Computed values

When orthorhombic Nb5Fe [#65] is calculated with MS-B86bl, the magnetic moment per atom is 0.1 μB per atom. We ran hybrid DFT (HSE06) on the (100) tetragonal TbRh2Ge2 surface [#139] (8.2 Å film) and found that its magnetic moment per atom is 1.3 μB per atom. When IrCo2Ni [P-6m2] is calculated with HSE03, the magnetic moment per atom is 1.4 μB per atom. When orthorhombic GdSn2 [#63] is calculated with v2-sregTM, the magnetic moment per atom is 2.4 μB per atom. We ran DFT (r2SCAN) on KV2Br2Cl4 [C2] and found that its magnetic moment per atom is 0.6 μB per atom. When tetragonal Pd3Ni [#139] is calculated with hybrid DFT (HSE06) (remark: doubtful: the run may have ended in a false, metastable or unconverged electronic or spin state), the magnetic moment per atom is 0.5 μB per atom. We ran DFT (r2SCAN) on a film, in (11-20) orientation, of PtPdNi2 (about 8 Å thick, with Zn for the outermost Pd) and found that its magnetic moment per atom is 0.5 μB per atom. We ran MS-PBEl on the (11-20) rhombohedral Co3AgCu3 surface [#160] (6.4 Å film) and found that its magnetic moment per atom is 0.8 μB per atom. We ran HSEsol on an isolated sheet of monoclinic Ti2ZrMoSe8 [#12] (1 layer) and found that its magnetic moment per atom is 0.2 μB per atom. When tetragonal CeAu4ZnGa [#119] is calculated with HISS, the magnetic moment per atom is 0.1 μB per atom. We ran DFT-PBEsol on Fe3RuCo2Ni2 [Fmm2] and found that its magnetic moment per atom is 1.2 μB per atom. We ran DFT (r2SCAN) on the (100) tetragonal SrMnNiGe2 surface [#119] (6.2 Å film) and found that its magnetic moment per atom is 0.7 μB per atom. When the (100) tetragonal Ba2CrO3F surface [#129] (9.8 Å film) is calculated with DFT (r2SCAN), the magnetic moment per atom is 0.4 μB per atom. When the (101) tetragonal Co2CuAl3 surface [#123] (8.1 Å film) is calculated with hybrid DFT (HSE06) (remark: doubtful: the cells may be in different spin or electronic states, so their differences needn't come from the stated change), the magnetic moment per atom is 0.4 μB per atom. We ran hybrid DFT (HSE06) on tetragonal Mg4MnPd5 [#123] (remark: not the ground state) and found that its magnetic moment per atom is 0.5 μB per atom. We ran DFT-PBEsol on the (11-20) surface of PdCo2NiGe2 [P3m1] (4.0 Å film) and found that its magnetic moment per atom is 0.5 μB per atom.